{"formula": "GaCr8Te16", "sg": "P3m1, No. 156", "xc": "r²SCAN+rVV10", "mass per unit volume [g/cm³]": 6.27, "E_compound − E_competing phases [meV/atom]": 51, "cohesive energy (E_coh) [eV atom⁻¹]": 3.28, "Fermi-level density of states [per eV per atom]": 0.35}
{"formula": "BaSr(CN2)2", "sg": "R-3m, No. 166", "xc": "HSEsol", "calculated lowest direct bandgap [eV]": 4.16, "calculated band gap including spin-orbit coupling [eV]": 4.13, "mass per unit volume [g/cm³]": 3.46, "E_compound − E_competing phases [meV/atom]": 17}
{"formula": "La17ScZn18Si18", "sg": "P-62m, No. 189", "xc": "r²SCAN", "remark": "the magnetic order is undecided", "largest local moment [μ_B]": 0.08, "J_s [T]": 0.02, "magnitude of the spin polarisation P at the Fermi energy [%]": 7}
{"formula": "La2O2Te (001) surface", "sg": "I4/mmm, No. 139", "xc": "r²SCAN+rVV10", "semilocal IP [eV]": 6.16, "E_vac − E_CBM (semilocal DFT) [eV]": 3.75}
{"formula": "Li2ZnGaAlS5", "sg": "P21, No. 4", "xc": "r²SCAN+rVV10", "net magnetization [μB/atom]": 0.00}
{"formula": "Y2AlC (10-10) surface", "sg": "P63/mmc, No. 194", "xc": "r²SCAN", "E_vac − E_F [eV]": 2.37}
{"formula": "Ca2CoSi", "sg": "R3m, No. 160", "xc": "r²SCAN", "mass per unit volume [g/cm³]": 2.67, "E_compound − E_competing phases [meV/atom]": 137, "cohesive energy (E_coh) [eV atom⁻¹]": 3.66, "Fermi-level density of states [per eV per atom]": 0.75}
{"formula": "Mg8FeMo15O32", "sg": "R-3m, No. 166", "xc": "r²SCAN+U", "largest local moment [μ_B]": 4.01, "J_s [T]": 0.03, "E(lowest non-FM order) − E(FM) [meV per magnetic atom]": -202}